With DFT-PBEsol, we obtain for the band of the rock of CH3 bonded to Ga (mixed with the rock of CH3 bonded to Ir; the highest in wavenumber of 3 such; one mode per cell) at the reacting site after the step GaMe3 → GaMe2* + Me* on pristine Ir(111) slab (1.0 nm² cell) (remark: not checked against measurements; the product may have lower forms) an infrared band strength per cell for out-of-plane polarisation of 25 km/mol.
Calculations on the band of the Ge-H stretch of GeH bonded to three Ge (5 modes per cell) at the reacting site before the step Ge-H* + Hf(NMe2)4 → Ge-Hf(NMe2)3* + HNMe2 on H-passivated Ge(111) surface with one H bonded to each top-layer Ge (1.2 nm² cell) with r2SCAN+rVV10 (remark: not checked against measurements) yield an infrared band strength per cell for out-of-plane polarisation of 130 km/mol.
Calculations on the band of the scissor of SiH2 bonded to C and Si (mixed with the antisymmetric deformation of SiH3 bonded to Si; one mode per cell) at the reacting site after the step Si2H6(g) → Si2H5* + H* (at the two atoms of one dimer (bare Si and bare C)) on clean Si(001)-2×1 (2.4 nm² cell) with r2SCAN+rVV10 (remark: not checked against measurements; the product may have lower forms) yield an infrared band strength per cell for out-of-plane polarisation of 0.8 km/mol.
With r2SCAN+rVV10, we obtain for the band of the C-C stretch of CH2 bonded to C and Si (mixed with the C-C stretch of CH3 bonded to C; rock of CH3 bonded to C; one mode per cell) at the reacting site before the step O-H* + O-Si(nPr)Cl2* → (O)2Si(nPr)Cl* + HCl (earlier: Si(nPr)Cl3 binds at O-H and loses Cl as HCl) on SiO2 (amorphous, surface OH: 4.1 nm⁻²) (1.5 nm² cell) (remark: not checked against measurements; one small patch, and a learned potential made the glass) an infrared band strength per cell for out-of-plane polarisation of 0.3 km/mol.
With rev-vdW-DF2, we obtain for the band of the bend of NH bonded to two Si (mixed with the antisymmetric Si-N stretch of NH bonded to two Si; the 2nd highest in wavenumber of 3 such; one mode per cell) at the reacting site after the step N-HfCl3* + NH3 → N-HfCl2(NH2)* + HCl (earlier: HfCl4 binds at N-H and loses Cl as HCl) on β-Si3N4(0001) functionalized with NH2 at 6.0/nm² and NH at 6.0/nm² (1.5 nm² cell) (remark: not checked against measurements; the product may have lower forms) an infrared band strength per cell for out-of-plane polarisation of 2.8 km/mol.
Calculations on the band of the Zn-C stretch of CH2 bonded to C and Zn (one mode per cell) at the reacting site after the step ZnEt2 → ZnEt* + Et* on pristine Ru(0001) slab (1.0 nm² cell) with rev-vdW-DF2 (remark: not checked against measurements; the product may have lower forms) yield an infrared band strength per cell for out-of-plane polarisation of 3.8 km/mol.
Calculations on the band of the O-H stretch of hydrogen-bonded OH bonded to Al and In (one mode per cell) at the reacting site before the step O-H* + O-AlCl2* → (O)2AlCl* + HCl (earlier: AlCl3 monomer binds at O-H and loses Cl as HCl) on InGaZnO4 (amorphous, surface OH: 6.9 nm⁻²) (1.2 nm² cell) with DFT-PBEsol (remark: not checked against measurements; one small patch, and a learned potential made the glass; other bonds also changed, which the equation doesn't show; rough, from few k-points) yield an in-plane infrared intensity Ix + Iy per cell of 1100 km/mol.
Calculations on the band of the up-and-down vibration of H bonded to three Mo (mixed with the in-plane vibration of H bonded to three Mo; one mode per cell) at the reacting site after the step Et* → CH2=CH2* + H* (earlier: Et is adsorbed alone) on bare Mo(110) (1.1 nm² cell) with r2SCAN+rVV10 (remark: not checked against measurements; the product may have lower forms) yield an infrared band strength per cell for out-of-plane polarisation of 0.5 km/mol.